tetragonal B2 C1 Ce1 Ru2(110) (I4/mmm) was studied in r2SCAN, where its surface energy equals 1.72 J/m².

Within r2SCAN, cubic V1 W3(100) (Fm-3m) is found to have a surface energy of 4.35 J/m².

Within r2SCAN, cubic Al1 Zr3(100) (Pm-3m) is found to have a surface energy of 1.79 J/m².

hexagonal B2 Ru3 Th1(20-21) (P6/mmm) was studied in r2SCAN, where its surface energy equals 2.14 J/m².

Within r2SCAN, cubic strontium difluoride(111) is found to have a surface energy of 0.44 J/m². Experimentally, it has a surface energy of 0.356 J/m² (single crystal, (111) face, cleavage).

Heusler YPd2Sb(100) was studied in r2SCAN, where its surface energy equals 1.05 J/m².

cubic Lu1 Nb1 Os2(331) (Fm-3m) was studied in r2SCAN, where its surface energy equals 2.68 J/m².

Within r2SCAN, tetragonal Al1 Nb1 Ti2(112) (I4/mmm) is found to have a surface energy of 2.19 J/m².

cubic Nb1 V2(311) (Fd-3m) was studied in r2SCAN, where its surface energy equals 2.70 J/m².

The (211) surface of Zr3Tl (Pm-3n) was studied in r2SCAN, where its surface energy equals 1.64 J/m².

tetragonal Au3 Cd1(112) (I4/mmm) was studied in r2SCAN, where its surface energy equals 0.91 J/m².

cubic B1 Ir3 Sc1(100) (Pm-3m) was studied in r2SCAN, where its surface energy equals 2.16 J/m².

cubic Al1 Au3(100) (Pm-3m) (terminated at a different atomic plane) was studied in r2SCAN, where its surface energy equals 1.00 J/m².

triclinic Li5 Lu1 Nd4 S8 Se2(212) (P-1) was studied in r2SCAN, where its surface energy equals 0.47 J/m².

hexagonal Cu1 Sc1 Sn1(10-13) (P63mc) was studied in r2SCAN, where its surface energy equals 1.45 J/m².

Within r2SCAN, cubic Zn1 Zr3(110) (Pm-3m) is found to have a surface energy of 1.83 J/m².